Simulation summary

At the r2SCAN+rVV10 level, Mn at the coherent Cu(111)–2 ML h-BN interface (solute coverage 1 atom per 0.66 nm², 1:1 coincidence cell, 0° rotation, BN strained 0.7% and 0.7%) (remark: not checked against measurements; an idealized interface, with no sites tried inside the BN) shows a segregation energy from a substitutional site in bulk Cu (negative if bound) (most stable site) of -0.09 eV.
According to transition-state theory with Eckart tunneling on ωB97M-V//ωB97X-D3(BJ), the gas-phase reaction MoOF4 + Si(OH)(NH2)3 → MoO(OSi(NH2)3)F3 + HF (second reactant: a molecular model of a silanol on nitride; surface modeled: silicon nitride) (remark: not checked against measurements) has a log10 of the reaction probability per collision (100 °C, high-pressure limit) of -5.8, a log10 of the reaction probability per collision (200 °C, high-pressure limit) of -5.9, a log10 of the reaction probability per collision (300 °C, high-pressure limit) of -6.0 and a log10 of the reaction probability per collision (400 °C, high-pressure limit) of -6.0.
At the r2SCAN ΔSCF level, a carbon–carbon defect pair (CAl–CO) in alpha-alumina in R-3c, no. 167 (charge -3, atom: C with 1 C at 1.25 Å and 1 Al at 2.06 Å, part of the defect) (remark: such values missed their lab check; less sure, as charge may have moved towards the hole) shows a core-level C 1s binding-energy shift (relative to C on Al's site at charge +1) of -9.47 eV and a final-state (screening) part of the C 1s shift (relative to C on Al's site at charge +1) of -0.29 eV.
According to TASK, interstitial H near the SiO2/Si0.75Ge0.25(001) interface, with the Si0.75Ge0.25 strained to Si (3.9 Å deep in Si0.75Ge0.25 from interface 2, bonded to 2 Si in the +1 charge state and to 1 Si in the -1 state) (remark: one site in one model; shallow levels aren't counted) has a stable charge with the Fermi level at the VBM of Si0.75Ge0.25 of 1 e and a stable charge with the Fermi level at the CBM of Si0.75Ge0.25 of -1 e.